[r2SCAN] Ba2ThSnO6 (barium thorium tin oxide) in R-3, spin polarization neglected: density = 7.38 g/cm3, cohesive energy Ec = 6.09 eV atom⁻¹
[r2SCAN] intermetallic ScNbNi2Sn2 in R3m: density = 7.48 g/cm3, cohesive energy Ec = 4.96 eV atom⁻¹
[r2SCAN] AlBBaO4 in Cm: density = 4.19 g/cm3, decomposition energy ΔEd (compound minus competing phases) = 24 meV atom⁻¹, cohesive energy Ec = 6.40 eV atom⁻¹
[r2SCAN] intermetallic Ca4Y2Mg3Al9 in R-3m, spin polarization neglected: density = 2.73 g/cm3, cohesive energy Ec = 3.34 eV atom⁻¹, total DOS at the Fermi energy = 0.45 per eV per atom
[r2SCAN+U] CoMoCl6 (cobalt molybdenum chloride) in C2: density = 2.97 g/cm3, decomposition energy ΔEd (compound minus competing phases) = 4 meV atom⁻¹
[r2SCAN] LiBeSb (lithium beryllium antimonide) in P6_3mc: density = 4.50 g/cm3, decomposition energy ΔEd (compound minus competing phases) = 15 meV atom⁻¹, cohesive energy Ec = 2.97 eV atom⁻¹
[PBEsol] Pr2InSb4 (praseodymium indium antimonide) in P-4m2: density = 7.17 g/cm3, total DOS at the Fermi energy = 0.30 per eV per atom
[r2SCAN] 1T-NiTe2 in P-3m1: density = 7.43 g/cm3, cohesive energy Ec = 3.29 eV atom⁻¹, total DOS at the Fermi energy = 0.51 per eV per atom [expt.: density 7.73 g/cm³ (melonite, natural mineral, composition may vary towards NiTe)]
[PBE] BS3Tl in P2_1/c: density = 4.42 g/cm3, decomposition energy ΔEd (compound minus competing phases) = 8 meV atom⁻¹, cohesive energy Ec = 3.87 eV atom⁻¹
[r2SCAN] ThSbN in P4/nmm: density = 8.61 g/cm3, cohesive energy Ec = 5.90 eV atom⁻¹, total DOS at the Fermi energy = 0.184 per eV per atom
[r2SCAN] CsTmZnSe3 (cesium thulium zinc selenide) in Cmcm: density = 5.60 g/cm3, decomposition energy ΔEd (compound minus competing phases) = -37 meV atom⁻¹ [expt.: density 5.711 g/cm³ (orthorhombic, 153 K, calculated from X-ray cell)]
[r2SCAN+U] Mn9O10 (manganese oxide) in P2: density = 4.22 g/cm3, decomposition energy ΔEd (compound minus competing phases) = 147 meV atom⁻¹
[r2SCAN+rVV10] Sr2CrRuO6 (strontium chromium ruthenium oxide) in R-3: density = 6.07 g/cm3, decomposition energy ΔEd (compound minus competing phases) = -61 meV atom⁻¹, cohesive energy Ec = 5.64 eV atom⁻¹
[r2SCAN+rVV10] K2PtI5 in P4/m: density = 4.58 g/cm3, decomposition energy ΔEd (compound minus competing phases) = 55 meV atom⁻¹, cohesive energy Ec = 2.80 eV atom⁻¹
[PBEsol] Ti5AgSb3 in P63/mcm: density = 7.41 g/cm3, total DOS at the Fermi energy = 0.61 per eV per atom
[r2SCAN] CsCuCdTe2 (cesium copper cadmium telluride) in I-4m2: density = 5.77 g/cm3, decomposition energy ΔEd (compound minus competing phases) = 51 meV atom⁻¹, cohesive energy Ec = 2.69 eV atom⁻¹